DFT results

formula  theory  remark  energy of the configuration with broken surface bonds relative to the lowest-energy intact one [eV]
a 6-atom Al cluster on θ-TaN(0001), with a full layer of NH in the places of the next N  DFT-PBEsol  an idealized termination; the same calculation in r2SCAN+rVV10 missed its lab check; reactions weren't searched for, so a lower one may exist  -2.89
Nb_2 on unpassivated Ge(100) p(2×2) (buckled-dimer reconstruction)  r2SCAN+rVV10  this method missed its lab check; reactions weren't searched for, so a lower one may exist  -0.77
Mg_4 on clean InP(110)  r2SCAN+rVV10  this method missed its lab check; reactions weren't searched for, so a lower one may exist  -1.53
Fe_5 on clean GaAs(110)  r2SCAN+rVV10  this method missed its lab check; reactions weren't searched for, so a lower one may exist  -1.85